formula, space group, case, functional, remark, isotropic ²⁹Si hyperfine coupling a [MHz], axial ²⁹Si hyperfine coupling b (A∥ = a + 2b) [MHz]
4H-carborundum, "P63mc, #186", "platinum substitutional on silicon (PtSi), 4H polytype, charge +1, spin 1/2, on the hexagonal site of Si, about Cs symmetry, nucleus: Si with 4 C at 1.86 to 1.88 Å, 3.15 Å from the atom with the most spin", hybrid DFT (HSE06), the isotropic part lacks core polarization, 12.9, -0.79
diamond cubic elemental silicon, "Fd-3m, #227", "pair made of a substitutional gold impurity and chromium at an interstitial site (Au_Si–Cr_i), charge +1, spin 1, about C3v symmetry, nucleus: Si with 3 Si at 2.33 Å and 1 Au at 2.36 Å, 4.95 Å from the atom with the most spin", hybrid DFT (HSE06), may be spin-contaminated; the isotropic part lacks core polarization, 11.3, 11.6
α-quartz silicon dioxide, "P3221, #154", "pair made of a sulfur substitutional on oxygen and a vacant silicon site (SO–VSi), charge +1, spin 1/2, about C1 symmetry, nucleus: Si with 4 O at 1.59 to 1.66 Å, 2.91 Å from the atom with the most spin", DD-PBE0 on HSE06 geometries, this charge is never the stable one; the isotropic part lacks core polarization, -6.21, -0.78
β-trisilicon tetranitride, -, "iridium substitutional on silicon (IrSi), charge -2, spin 1/2, about C1 symmetry, nucleus: Si with 4 N at 1.63 to 1.77 Å, 3.04 Å from the atom with the most spin", hybrid DFT (HSE06), the ground state is unsure; the isotropic part lacks core polarization, -11.7, -1.01
Si2N2O, Cmc21, "Co on Si's site, charge -1, spin 2, about C1 symmetry, nucleus: Si with 1 O at 1.59 Å and 3 N at 1.73 to 1.74 Å, 3.16 Å from the atom with the most spin", hybrid DFT (HSE06), the isotropic part lacks core polarization, -5.54, -0.90
HfSiO4, I41/amd, "F on O's site next to Y on Hf's site, charge +1, spin 1/2, about Cs symmetry, nucleus: Si with 4 O at 1.60 to 1.69 Å, 1.69 Å from the atom with the most spin", r2SCAN on HSE06 geometries, the isotropic part lacks core polarization, 22.4, 0.58
zinc-blende Si0.5Ge0.5, -, "cadmium substitutional on silicon (CdSi), an ordered alloy, charge -1, spin 1/2, about Cs symmetry, nucleus: Si with 4 Ge at 2.40 Å, 5.95 Å from the atom with the most spin, mean of 2 alike", DD-PBE0 on HSE06 geometries, sensitive to the k-mesh; the isotropic part lacks core polarization, -7.41, -2.16